DFT results

transition-state theory on HSE06-D3(BJ)//r2SCAN+rVV10 predicts that the reaction N-H* + MoO2Cl2 → N-MoOCl2(OH)* on (NH2 + H)/Si(100)-(2×1) (1 NH2 and 1 H per dimer, all NH2 on the same side of the row) (surface cell area 1.18 nm², p = 10 Pa) (remark: r2SCAN+rVV10 missed its lab check on sticking probabilities; a spin crossing wasn't calculated; other bonds change too; the product can fall back, so it assumes a further step that takes 1 s; the saddle may be that of another motion) has a log₁₀ of the net reaction rate per surface site (s⁻¹) at 150 °C, side reactions ignored of -4.2, a log₁₀ of the net reaction rate per surface site (s⁻¹) at 250 °C, side reactions ignored of -3.4, a log₁₀ of the net reaction rate per surface site (s⁻¹) at 350 °C, side reactions ignored of -2.8 and a log₁₀ of the net reaction rate per surface site (s⁻¹) at 450 °C, side reactions ignored of -2.4.
optB88-vdW//r2SCAN+rVV10 predicts that the reaction O-H* + GaCl3 → O-GaCl2* + HCl at a full inhibitor layer of (dimethylamino)trimethylsilane (bound by SiMe3(NMe2) + H* → SiC3H9* + C2H7N; 2.5 per nm²), less one molecule per cell, on OH-terminated amorphous HfO2 (6.7 OH nm⁻²) (1.19 nm² of surface per supercell) (remark: not checked against measurements; one patch of a glass that a learned potential made) has a reaction energy from the separated reactants to the adsorbed products of -1.62 eV and an energy of the separated products relative to the separated reactants of -1.25 eV.
optB88-vdW//r2SCAN+rVV10 gives the reaction Ru(EtCp)2 → Ru(EtCp)* + EtCp* (Ru(EtCp)2 = bis(ethylcyclopentadienyl)ruthenium) at a full inhibitor layer of aniline (bound by aniline → C6H6N* + ½ H2; 2.7 per nm²) on bare (110) face of tungsten (1.48 nm² of surface per supercell) (remark: not checked against measurements; a structure isn't fully relaxed; from a constrained structure, not a true saddle) a transition-state level, with the zero of energy at the separated reactants of 4.12 eV, a surface reaction barrier starting from the adsorbed state of 5.29 eV and an inhibitor-induced shift in transition-state energy (inhibited minus uninhibited surface, each at its best site) of 6.88 eV.
transition-state theory on r2SCAN+rVV10 gives the reaction [C6H6N]* + WCl5 → Cl* + [C6H6N]WCl4 at a full inhibitor layer of aniline (bound by aniline → C6H6N* + ½ H2; 4.5 per nm²) on clean TiN(100) surface (surface cell area 1.78 nm², p = 10 Pa) (remark: not checked against measurements; in the adsorbed product the ligand only bridges to the surface; the separated products may be too high; with estimated vibrations) a log10 of the attempt frequency for desorption of the volatile product in s⁻¹ at 400 °C of 20.7 and a log10 k in s⁻¹ for the product desorption step at 400 °C of 11.3.
transition-state theory on rev-vdW-DF2//r2SCAN+rVV10 gives the reaction AlHMe2 → AlHMe* + Me* (AlHMe2 = hydridodimethylaluminium) at a full inhibitor layer of aniline (bound by aniline → C6H6N* + ½ H2; 5.4 per nm²) on bare (111) face of copper (surface cell area 1.48 nm², p = 10 Pa) (remark: not checked against measurements; an inhibitor lifts off the surface, over an unknown barrier; from a constrained structure, not a true saddle; includes a rearrangement of the surface; other bonds change too; the inhibitors move aside, over an unknown barrier; the top may be a constrained point on the way into the layer; with estimated vibrations) a log10(k/s⁻¹) from the adsorbed state at 250 °C of 5.9.
rev-vdW-DF2//r2SCAN+rVV10 gives the reaction Hf(MeCp)2Me(OMe) → C14H19HfO* + H* (by C-H scission; Hf(MeCp)2Me(OMe) = methoxo(methyl)bis(methylcyclopentadienyl)hafnium) on Ru(0001)-(1×1)-H with H in fcc sites (1.01 nm² of surface per supercell) (remark: r2SCAN+rVV10 missed its lab check on barriers; crowded by its periodic images) a surface reaction barrier starting from the adsorbed state of 1.58 eV.
transition-state theory on optB88-vdW//r2SCAN+rVV10 predicts that Mo(CO)6 adsorbed on a full inhibitor layer of diethyl sulfide (bound by Et2S → C2H5S* + C2H5*; 2.6 per nm²), less one molecule per cell, on bare (110) face of molybdenum (surface cell area 1.54 nm², p = 10 Pa) (remark: not checked against measurements; the adsorbed molecule has taken so much charge that it has all but reacted; the inhibitors move aside, over an unknown barrier; the reference layer relaxed to a lower form; with estimated vibrations) has a log10(θ) at adsorption-desorption equilibrium for the intact molecule, 250 °C, reactions ignored of 0.0.
transition-state theory on HSE06-D3(BJ)//r2SCAN+rVV10 gives MoO2Cl2 adsorbed on Si0.5Ge0.5(100)-(2×1), with one H on each dimer atom (1.22 nm² cell, gas at 10 Pa) (remark: not checked against measurements; one random arrangement of the alloy) a log10(θ) at adsorption-desorption equilibrium for the intact molecule, 250 °C, reactions ignored of -7.0.
r2SCAN+rVV10 predicts that the reaction Co(C5H5)* + H2 → CoH* + CpH on amorphous Si3N4 with 4.3 NH2 and 4.3 NH per nm², carrying the product of N-H* + CoCp2 → N-Co(C5H5)* + CpH (1.16 nm² of surface per supercell) (remark: its edge-sharing tetrahedra may be unusually reactive; one patch of a glass that a learned potential made; the precursor's own reaction is doubtful; the reference surface relaxed to a lower form; the slab has a lower form) has a Co-H distance of the bond formed in the reaction, in the product geometry of 1.50 Å.
transition-state theory on optB88-vdW//r2SCAN+rVV10 predicts that H2 adsorbed on product state of O-H* + MoCp2H2 → O-MoH(C5H5)2* + H2 on a-Ta2O5 at 4.7 OH nm⁻² (surface cell area 1.27 nm², p = 10 Pa) (remark: not checked against measurements; one patch of a glass that a learned potential made; the precursor's own reaction is doubtful; the slab has a lower form) has a log10(θ) at adsorption-desorption equilibrium for the intact molecule, 250 °C, reactions ignored of -7.7.
transition-state theory on HSE06-D3(BJ)//r2SCAN+rVV10 gives the reaction O-[C3H9Si]* + GaMe3 → O-GaMe2* + [C3H9Si]Me (GaMe3 = trimethylgallium) at a full inhibitor layer of (dimethylamino)trimethylsilane (bound by SiMe3(NMe2) + H* → SiC3H9* + C2H7N; 2.8 per nm²) on OH-terminated amorphous SiO2 (4.1 OH nm⁻²) (surface cell area 1.45 nm², p = 10 Pa) (remark: not checked against measurements; one patch of a glass that a learned potential made; the slab has a lower form; with estimated vibrations) a log10(k/s⁻¹) from the adsorbed state at 250 °C of -12.7.
r2SCAN+rVV10 predicts that the reaction O-H* + SiHCl3 → O-SiHCl2* + HCl on OH-terminated amorphous Al2O3 (7.2 OH nm⁻²) (1.11 nm² of surface per supercell) (remark: not checked against measurements; one patch of a glass that a learned potential made; other bonds change too; the slab has a lower form) has a reaction energy from the separated reactants to the adsorbed products of -1.46 eV.